We ran GFN1-xTB (tight binding) on In2Ga3P5 (Cm) (+2.4% uniaxial strain along [010], other dimensions held) and found that its energy relative to the unstrained structure is 4.956 meV/atom and its axial stress under uniaxial loading (tensile positive) is 2.755 GPa.

When BaPt2Si (P6_3/mmc, hexagonal) is calculated with MACE-MPA-0 (machine-learned potential), the V/N is 23 Å3/atom.

When MnN (I4/mmm) (+2% biaxial strain in the (100) plane, other dimensions held) is calculated with DFT-LDA, the density of electronic states g(E) within roughly 0.4 eV on either side of the Fermi level is 0.677 states/eV per atom and the highest spin magnetic moment among all atomic sites is 2.815 μB. Experiment gives unstrained MnN (θ, tetragonally distorted rocksalt, I4/mmm) an ordered moment of 3.3 μB (for Mn, 298 K, neutron powder diffraction).

We ran rev-vdW-DF2 on CrS2 (Fmm2, orthorhombic) (on the lattice of VS2) and found that its spectral reflectance at 589 nm is 55.05 %, its n at 589 nm is 3.011, its extinction coefficient at 589 nm is 3.272, its n at 193 nm is 0.932 and its extinction coefficient at 193 nm is 1.597.

We ran MACE-MPA-0 (machine-learned potential) on CaAuAs (P-6m2, hexagonal) (-2.4% uniaxial strain along [1-100]) and found that its V/N is 23 Å3/atom.

When Y2Pd3ZnSi4 (P-4m2) (-1% biaxial strain in the (001) plane) is calculated with PET-OMAD-S (machine-learned potential), the energy relative to the unstrained structure is 0.993 meV/atom and the average of the two in-plane principal stresses (tension taken as positive) is -0.462 GPa.

We ran HSE on Ca3Sc3Sn2TaO14 (P321, trigonal) (at 6 GPa) and found that its volumetric strain is -5.002 %.

When CdAl4As2P2S (Pm, monoclinic) is calculated with HSEsol, the computed energy band gap is 2.0 eV.

We ran HSE on LaInZnTe3 (Cmcm) and found that its computed energy band gap is 1.7 eV.

When Mg6CdAl (P4/mmm, tetragonal) is calculated with TPSS, the computed energy band gap is 0.0 eV.

We ran BEEF-vdW on Zr2NiS4 (Cm, monoclinic) (-4.5% uniaxial strain along [010], other dimensions held) and found that its energy relative to the unstrained structure is 21.53 meV/atom and its axial stress under uniaxial loading (tensile positive) is -7.940 GPa.

We ran PET-MAD-S 1.6 (machine-learned potential) on CaRh3Ge2 (P6/mmm, hexagonal) (-3% uniaxial strain along [0001]) and found that its V/N is 17 Å3/atom.